When RbK3Zn2As2H2 in Pm, monoclinic (-1.2% [001] uniaxial strain) is calculated with r2SCAN meta-GGA, the mean atomic volume is 26.2 Å³ per atom.
When YMoN3 in Cmcm, orthorhombic is calculated with r2SCAN meta-GGA, the mean atomic volume is 13.5 Å³ per atom.
We ran DFT-LDA on Al2TeSe4 in I4/m, tetragonal (under 0.5 GPa pressure) and found that its mean atomic volume is 23.7 Å³ per atom.
We ran MACE-MPA-0 (machine-learned potential) on Sr2AgMg in Amm2, orthorhombic and found that its mean atomic volume is 35.6 Å³ per atom.
We ran DFT (PBEsol) on K2NaOBr in P4/mmm, tetragonal and found that its mean atomic volume is 24.8 Å³ per atom.
When MgCd2S2Te in P3m1, trigonal (under 3 GPa pressure) is calculated with HSE06 hybrid DFT, the mean atomic volume is 26.2 Å³ per atom.
When Sc5AuS8 in F-43m is calculated with r2SCAN meta-GGA, the mean atomic volume is 21.9 Å³ per atom.
When InGa5Sb6 in R3, rhombohedral (+2% biaxial strain parallel to (0001)) is calculated with DFT-LDA, the mean atomic volume is 29.6 Å³ per atom.